{"compound": "Pb3SnO", "space_group": "Pm-3m, cubic", "method": "MACE-MPA-0 (machine-learned potential)", "compression modulus [GPa]": 64}
{"compound": "Cd3MgSe3Te", "space_group": "P3m1, trigonal", "system": "uniaxial strain ε = +1% along [11-20]", "method": "GLLB-SC", "harmonic average of the effective mass of holes over crystal directions [mₑ]": 0.461}
{"compound": "AlBiFe2O6", "space_group": "R3", "system": "+1.5% uniaxial strain along [0001]", "method": "DFT-PBEsol", "mean atomic volume [Å3/atom]": 11}
{"compound": "Cu3Au-type Ag3Au", "method": "DFT-PBE", "mean atomic volume [Å3/atom]": 18}
{"compound": "HfSnSe4", "space_group": "P4/mmm, tetragonal", "system": "P = 2 GPa", "method": "DFT (r2SCAN)", "volumetric change [%]": -2.789}
{"compound": "Cd2Os2O7", "space_group": "Fd-3m, cubic", "method": "DFT (r2SCAN)", "N(E) within ~0.4 eV of E_F [states/eV per atom]": 0.524}
{"compound": "ThGeSe", "space_group": "I4/mmm", "method": "PET-MAD-S 1.6 (machine-learned potential)", "compression modulus [GPa]": 90}
{"compound": "SrCaPCl", "space_group": "Pmmm, orthorhombic", "system": "same cell size and shape as SrCaPBr", "method": "PET-MAD-S 1.6 (machine-learned potential)", "remark": "without LO-TO splitting", "highest Γ-point phonon frequency [cm-1]": 240}
{"compound": "Al3Sn", "space_group": "C2/m, monoclinic", "method": "PET-OMAD-S (machine-learned potential)", "E_form [eV atom⁻¹]": 0.1}
{"compound": "SrZrO3", "space_group": "Pm-3m", "system": "on the lattice of SrRuO3", "method": "DFT-PBE", "average distance from each atom to its closest neighbor [Å]": 2.148, "mean bond length between the Zr site and its 6 nearest neighbours [Å]": 1.983}
{"compound": "SnGe3Si2N8", "space_group": "Pm", "system": "+0.5% biaxial strain in the (001) plane", "method": "DFT-PBE", "longest N–neighbour distance in the first coordination sphere [Å]": 2.023, "strain perpendicular to the (001) plane [%]": -0.302}
{"compound": "Ti4CN3", "space_group": "Cmmm, orthorhombic", "system": "uniaxial strain ε = +1.2% along [001]", "method": "DFT-PBE", "lattice constant a [Å]": 6.020, "lattice parameter b [Å]": 8.530, "c-axis length [Å]": 3.053, "density ρ [g/cc]": 5.201, "average distance from each atom to its closest neighbor [Å]": 2.128, "smallest first-neighbour distance of nitrogen [Å]": 2.132}